Q: What does r2SCAN give for the Σ29 (423)[11-2] symmetric tilt grain boundary in diamond-cubic Si (remark: not checked against measurements)?
A: The W_sep (to plain, relaxed crystal faces) is 2.53 J/m^2 and the ideal work of cleavage of the bulk crystal on the GB planes is 3.32 J/m^2.

Q: What does PBEsol (partly with r2SCAN force constants) + T-matrix and Boltzmann transport give for Be on Ga's site in zinc-blende GaAs [F-43m] (charge -1, no free-carrier scattering, 1e20 defects/cm³) (remark: the same calculation in r2SCAN missed its lab check on dopants that give free carriers; the defect's scattering is probably a little low)?
A: The mean phonon-defect scattering rate τ⁻¹ at a frequency of 0.5 THz is 0.013 ns⁻¹, the mean phonon-defect scattering rate τ⁻¹ at a frequency of 1 THz is 0.25 ns⁻¹, the mean phonon-defect scattering rate τ⁻¹ at a frequency of 1.5 THz is 2.0 ns⁻¹, the mean phonon-defect scattering rate τ⁻¹ at a frequency of 2 THz is 12 ns⁻¹, the mean phonon-defect scattering rate τ⁻¹ at a frequency of 3 THz is 54 ns⁻¹ and the mean phonon-defect scattering rate τ⁻¹ at a frequency of 4 THz is 21 ns⁻¹.

Task: estimate the LAK on r2SCAN geometries result for an O atom (bonded to 1 In, 1 Ga and 2 Zn; 2.68 Å from the defect) at interstitial H (charge -1; as a hydroxyl; nearest metals In at 2.5 Å, Ga at 2.6 Å, In at 2.8 Å, In at 2.8 Å and Zn at 2.9 Å) in low-density a-InGaZnO4 (ρ = 5.53 g/cm³) (remark: such values missed their lab check; a learned potential made the glass; it may ionize in a larger cell; metals trap two of the electrons, and in HSE06 such forms are almost never as stable as charge +1).
Answer: ¹⁷O quadrupolar coupling constant C_Q 2.04 MHz

Q: What does r2SCAN give for an O vacancy in amorphous In-Ga-Zn oxide (In:Ga:Zn = 1:3:2) (168-atom sample no. 3) (remark: a learned potential made the glass; not checked against measurements)?
A: The arithmetic mean of the locally relaxed energies at all O sites, relative to the lowest-energy form found, at charge +2 is 1.50 eV and the σ(E) across all O sites, charge state +2, local relaxation only is 0.65 eV.

Q: What does LAK ΔSCF on r2SCAN geometries give for an In atom (with a share of the trapped electrons; neighbours O at 2.12, 2.12 and 2.20 Å; nearest metal In at 2.79 Å; 2.3 Å from the defect) at an O vacancy holding one H (charge -1; as H on metal; the missing O was bonded to 2 In and 2 Zn; nearest metals Zn at 2.0 Å, Zn at 2.1 Å, In at 2.1 Å, In at 2.3 Å and In at 3.7 Å) in In-Ga-Zn oxide (amorphous, 5:1:6 metal atomic ratio) (remark: not checked against measurements; a learned potential made the glass; metals trap two of the electrons, and in HSE06 such forms are almost never as stable as charge +1; includes a lasting rearrangement of the glass; without the cell's charged background, about 0.2 eV higher per unit of positive charge)?
A: The In 3d XPS binding energy shift vs. the mean over In atoms in the defect-free film is -0.07 eV.

Q: What does r2SCAN-D4//ωB97X-D3(BJ) give for gaseous EtCpH (name: 1-ethylcyclopentadiene) (remark: this method's mean absolute error is over its lab check's limit)?
A: The IP_vert is 7.84 eV.

Q: What does HSE06+rVV10 on r2SCAN+rVV10 geometries give for one Co atom on free-standing monolayer 1H-WS2 with two S vacancies, one in each face and as close as they can be (remark: not checked against measurements)?
A: The penetration barrier through the sheet from the landing site is 3.13 eV.

Q: What does scalar-relativistic ωB97M-V give for an isolated neutral Li–Tl atom pair (lowest state identified, atoms colliding head-on, vs. initial relative kinetic energy) (remark: not checked against measurements; lacks spin-orbit coupling, which matters here)?
A: The distance of closest approach at 1 eV is 1.929 Å, the distance of closest approach at 3 eV is 1.674 Å, the distance of closest approach at 10 eV is 1.358 Å, the distance of closest approach at 30 eV is 1.072 Å and the distance of closest approach at 100 eV is 0.790 Å.

Q: What does transition-state theory on ωB97M-V//r2SCAN+rVV10 give for the reaction O-H* + Ru(dmbd)(CO)3 → O-Ru(CO)3(dmbd·H)* (Ru(dmbd)(CO)3 = tricarbonyl(2,3-dimethylbutadiene)ruthenium) at a full inhibitor layer of butylphosphonic acid (bound by BuPO3H2 + OH* → PC4H10O3* + H2O; 3.4 per nm²) on amorphous SiO2 with 4.1 OH per 100 Å² of surface (1.45 nm² periodic slab, gas held at 10 Pa) (remark: not checked against measurements; from a constrained structure, not a true saddle; one patch of a glass that a learned potential made; the final products' energy is unknown; the slab has a lower form; with estimated vibrations)?
A: The common logarithm of the net per-site reaction rate in s⁻¹ at 150 °C, competition from other reactions ignored is -53.1, the common logarithm of the net per-site reaction rate in s⁻¹ at 250 °C, competition from other reactions ignored is -43.2 and the common logarithm of the net per-site reaction rate in s⁻¹ at 350 °C, competition from other reactions ignored is -36.4.

Q: What does r2SCAN give for substitutional Ru on the Al sublattice at the Σ5 (310)/[001] STGB in θ-CuAl2 (one Al atom replaced by solute per 0.91 nm² of GB, 2.3 Å from the boundary plane) (remark: not checked against measurements)?
A: The solute binding energy relative to a substitutional site in bulk CuAl2, negative if bound is -0.41 eV.

Task: estimate the RPBE//r2SCAN+rVV10 result for the reaction BH2* → BH* + H* (decomposition of an adsorbed fragment; the group's H moves to a surface C atom that is two bonds from its site) at two neighbouring atoms of a step's edge (C-BH2 and bare C) on H-covered 4H-SiC(0001) with bilayer steps, apart from the reacting sites (lateral cell area of 2.62 nm²) (remark: not checked against measurements; other bonds change too).
Answer: reaction energy, E(products) − E(reactants) -0.66 eV

Q: What does rev-vdW-DF2 give for a 3-atom Ni nanocluster on a single-layer 1T-SnS2 nanosheet (lowest-energy structure found, surface reactions included) (remark: the same calculation in r2SCAN+rVV10 missed its lab check; an atom lies within the surface; it reacts with the surface, and a lower structure may well be missing)?
A: The energy gain per atom on clustering of isolated adatoms (positive if clustering is favorable) is 0.00 eV and the excess energy per atom relative to the bulk metal is 0.23 eV.